{"compound": "Co3Ga2Mn", "space_group": "Cmmm, #65", "method": "r2SCAN", "density [g/cm³]": 8.73, "signed distance to the hull of all other phases (positive above) [meV atom⁻¹]": 14, "E_coh per atom [eV/atom]": 4.05, "density of states at the Fermi level [per eV per atom]": 0.44}
{"compound": "ordered CaTe0.25S0.75", "space_group": "I4/mmm, #139", "method": "r2SCAN", "magnetic moment per atom [μB per atom]": 0.0}
{"compound": "Ag2P3", "space_group": "C2/m", "system": "(010) surface", "method": "r2SCAN", "remark": "may be polar", "specific surface energy [J/m^2]": 0.9}
{"compound": "Ag4La3Si4", "space_group": "Immm, #71", "method": "r2SCAN", "heat of formation [eV/atom]": -0.5}
{"compound": "CrO6Ta2", "space_group": "P4_2/mnm, #136", "method": "HSE06", "computed band gap Eg [eV]": 1.0}
{"compound": "Li24CaMn3Cl32", "space_group": "I4/mmm", "method": "r2SCAN+U", "B0 [GPa]": 30}
{"compound": "HfTa2Se6", "space_group": "C2/m", "method": "rev-vdW-DF2", "magnetic moment per atom [μB per atom]": 0.0}
{"compound": "NbPdTi2", "space_group": "Fm-3m, #225", "method": "r2SCAN+rVV10", "density [g/cm³]": 7.73, "signed distance to the hull of all other phases (positive above) [meV atom⁻¹]": 88, "E_coh per atom [eV/atom]": 5.51, "density of states at the Fermi level [per eV per atom]": 1.06}
{"compound": "Al2As2Mg", "space_group": "R-3m, #166", "method": "r2SCAN", "computed band gap Eg [eV]": 0.1}
{"compound": "Ba7O32ScW8", "space_group": "I-4, #82", "system": "(001)-oriented surface", "method": "r2SCAN", "remark": "may be polar", "specific surface energy [J/m^2]": 0.4}
{"compound": "Ca5In2Sb6", "space_group": "Pbam, #55", "system": "(120)-oriented surface", "method": "r2SCAN", "specific surface energy [J/m^2]": 0.7}
{"compound": "O3RaTi", "space_group": "R3m, #160", "method": "r2SCAN+rVV10", "density [g/cm³]": 7.83, "signed distance to the hull of all other phases (positive above) [meV atom⁻¹]": -34, "E_coh per atom [eV/atom]": 6.40}